| Formula | Symmetry | System | Functional | Remark | Substitution energy E_sub [eV] |
|---|---|---|---|---|---|
| Ta2WMo | F-43m | Nb substituting for Mo, 1 in 8 | OFR2 | doubtful: it includes the strain energy of another functional's geometry | 0.2 |
| 6R-TaS₂ | - | Pb_Ta (site 2 of 2), 1-in-8 replacement | rev-vdW-DF2 | doubtful: it includes the strain energy of another functional's geometry | 4.9 |
| tetragonal Zn₂Rh₄TiGe | No. 123 | Al_Ge, 1-in-4 replacement | DFT (PBEsol) | - | -1.2 |
| V2Mo2Ge3Si5 | Amm2 | Zr substituting for V (next to 3 Ge and 7 Si), 1 in 6 | r²SCAN+rVV10 | - | 0.5 |
| NiIn2GeO6 | R3 | Al substituting for Ge, 1 in 4 | HSE06 hybrid DFT | doubtful: it includes the strain energy of another functional's geometry | -1.1 |
| Pt7Cu | Fm-3m | Sb substituting for Cu, 1 in 4 | rev-vdW-DF2 | doubtful: it includes the strain energy of another functional's geometry | 0.3 |
| V₂PtTe₆ | - | As_Te (next to 1 Pt and 2 V) in a sheet, 1-in-18 replacement | HSE06 hybrid DFT | - | 0.8 |
| monoclinic CoFeCuGe₂ | No. 13 | Au_Cu, 1-in-6 replacement | HSE06 hybrid DFT | - | 0.8 |